Computed values

a mean-field microkinetic model on RPBE//rev-vdW-DF2 (worse than guessing on published processes) gives thermal ALD of Ir on Ir(111) from IrH(CO)4, then CH3CH(CH3)OH (doses: 10 Pa for 2 s then 100 Pa for 10 s, with 5 s purges) (remark: this model missed its lab check; the model has no sink for the precursor's carbon, so any that stays limits growth; unlimited, CVD-like growth from an endless supply of gas) a net number of Ir atoms deposited per unit area per cycle at 100 °C of 5.0 atoms/nm², a net number of Ir atoms deposited per unit area per cycle at 200 °C of 2100 atoms/nm², a net number of Ir atoms deposited per unit area per cycle at 300 °C of 120000 atoms/nm² and a net number of Ir atoms deposited per unit area per cycle at 400 °C of 120000 atoms/nm².